DFT results

| Formula | Symmetry | Method | Net moment [μB/atom] |
|---|---|---|---|
| Li6Zr2Pt4Cd3 | I4/mmm | GGA-PBEsol | 0.00 |